{"compound": "InPt4Ce (100)", "space_group": "F-43m", "system": "half a plane of Ce termination above 2 Pt", "method": "r²SCAN", "E_surf [J m⁻²]": 1.35}
{"compound": "tetragonal TiSrO3", "space_group": "I4/mcm", "system": "Fe_Ti defect", "method": "HSE06", "remark": "sensitive to the host's soft mode; the perfect host can distort, which the reference lacks; shallow levels aren't counted", "highest thermodynamically stable charge state [e]": 1, "lowest stable q [e]": -2}
{"compound": "beta-Ga2O3", "space_group": "C2/m", "system": "(S_O–Ga_i) defect complex", "method": "r²SCAN", "remark": "S_O–Ga_i(+7) may not be converged", "metastable (7+/6+) transition level above the valence band [eV]": 0.21}
{"compound": "MnRb3H5 (110)", "space_group": "I4/mcm", "system": "half a plane of Rb2H2 termination above Rb, from the bulk band edges", "method": "HSE06", "electron affinity [eV]": 0.43}
{"compound": "SnAuNb2 (001)", "space_group": "I4/mmm", "system": "half a plane of AuSn termination above 2 Nb", "method": "r²SCAN", "shift of the outer Sn atoms toward the vacuum, relative to the slab midplane [Å]": -0.07, "shift of the outer Au atoms toward the vacuum, relative to the slab midplane [Å]": -0.30}
{"compound": "Y2SrS4", "space_group": "Cmcm", "system": "Li_Sr defect", "method": "r2SCAN+rVV10 with HSE06 band edges", "(+/-) transition level above the valence band [eV]": 0.82, "(+/-) transition level below the conduction band [eV]": 1.42}
{"compound": "Sc3YO6 (10-1)", "space_group": "P21/m", "system": "ScO termination above O and, on the other side, 2 O termination above Y", "method": "r²SCAN", "surface energy γ̄ (mean of top and bottom surfaces) [J m⁻²]": 1.48, "position of filled surface states above the valence band edge [eV]": 0.26, "average isotropic surface stress (positive = tensile) [N/m]": -1.0}
{"compound": "AgBaSeF", "space_group": "P4/nmm", "system": "Br_Se defect", "method": "r2SCAN with HSE06 band edges", "remark": "further charges may be stable", "(+/-) transition level above the valence band [eV]": 2.02, "(+/-) transition level below the conduction band [eV]": 0.25}
{"compound": "K4Ru(NO2)6", "space_group": "R-3", "system": "(10-11) surface, ending in O over KO", "method": "r²SCAN", "position of filled surface states above the valence band edge [eV]": 0.11, "mean tensile surface stress (τ_11 + τ_22)/2 [N/m]": 0.3}
{"compound": "ScCuSrSe2S", "space_group": "Cmcm", "system": "V_Se defect", "method": "DD-RSH-CAM", "remark": "further charges may be stable", "(2+/+) double donor level above the valence band [eV]": 1.14, "(2+/+) double donor level below the conduction band [eV]": 0.87, "(+/0) donor level above the valence band [eV]": 1.41, "(+/0) donor level below the conduction band [eV]": 0.60}
{"compound": "spinel In2ZnO4", "system": "F_O defect", "method": "r2SCAN with HSE06 band edges", "(+/0) donor level above the valence band [eV]": 2.92, "(+/0) donor level below the conduction band [eV]": 0.03}
{"compound": "CrSe2", "space_group": "P63/mmc", "method": "r2SCAN+rVV10", "E_above_hull [meV per atom]": 150, "cohesive energy E_c [eV atom⁻¹]": 3.60, "ρ [g cm⁻³]": 5.75}
{"compound": "Fe4NbTi (100)", "space_group": "F-43m", "system": "Ti termination above 2 Fe", "method": "r²SCAN", "work function φ [eV]": 3.71}
{"compound": "Al4Hf2C5", "space_group": "R-3m", "method": "r²SCAN", "formation enthalpy [eV atom⁻¹]": -0.53}
{"compound": "HoNiSi2", "space_group": "Cmcm", "system": "(131) surface, ending in Ni over Si", "method": "r²SCAN", "mean tensile surface stress (τ_11 + τ_22)/2 [N/m]": 1.2}
{"compound": "CrSbSe3 (001)", "space_group": "Pnma", "system": "Se termination above Sb", "method": "r2SCAN+rVV10", "shift of the outer Se atoms toward the vacuum, relative to the slab midplane [Å]": 0.07}
{"compound": "GaSiS3", "space_group": "P-31m", "method": "r2SCAN+rVV10", "electron affinity E_EA of the free-standing monolayer [eV]": 4.29, "overall nucleus-to-nucleus thickness of the 2D sheet [Å]": 3.15, "layer strain upon isolation from the bulk [%]": 0.0, "bulk interlayer spacing [Å]": 6.44, "d_min (interlayer, atom to atom) [Å]": 3.75}
{"compound": "AlCoMn2", "space_group": "F-43m", "system": "dilute As solute", "method": "r²SCAN", "remark": "it replaces Al; with a chemical potential of -0.56 eV for the replaced atom", "dissolution energy from the elemental solute [eV]": 0.26}
{"compound": "ZnMg2N2", "space_group": "I4/mmm", "method": "r2SCAN with HSE06 band edges", "p-type Fermi-level pinning energy relative to the valence band maximum [eV]": 0.27, "n-type doping limit below the CBM [eV]": -0.82}
{"compound": "InSbS3", "space_group": "Pnma", "system": "F on S's site, site 4c at 0.31 0.25 0.21", "method": "r2SCAN+rVV10 with HSE06 band edges", "remark": "further charges may be stable", "(+/-) transition level above the valence band [eV]": 1.66, "(+/-) transition level below the conduction band [eV]": 0.48}
{"compound": "Ga2TeSe2", "space_group": "I41md", "system": "Pr on Ga's site", "method": "r2SCAN+rVV10 with HSE06 band edges", "number of unpaired spins in the +2 charge state (4f electrons not counted)": 0.00, "number of unpaired spins in the +1 charge state (4f electrons not counted)": 1, "number of unpaired spins in the 0 charge state (4f electrons not counted)": 0.00, "number of unpaired spins in the -2 charge state (4f electrons not counted)": 0.00}
{"compound": "L12 PtNi3", "space_group": "Pm-3m", "system": "dilute Si solute", "method": "r²SCAN", "remark": "it replaces Ni; with a chemical potential of -0.05 eV for the replaced atom", "dissolution energy from the elemental solute [eV]": -1.42}
{"compound": "half-Heusler RuVSb (110)", "system": "RuVSb termination above RuVSb, from the bulk band edges", "method": "r²SCAN", "valence band maximum below the vacuum level [eV]": 4.52}
{"compound": "AuLi3 (111)", "space_group": "Fm-3m", "system": "half a plane of Li termination above Li and Au", "method": "r²SCAN", "E_surf [J m⁻²]": 0.64}